Simulation summary

Formula & Space group & Theory & Remark & ΔE_mix vs. P3m1 HfSiC2 and P3m1 HfTiC2 [meV/atom] \\
\hline
ordered Hf1.5Ti0.5SiC3 & P31m, No. 157 & DFT (r2SCAN) & doubtful: it includes the strain energy of another functional's geometry & 58.04 \\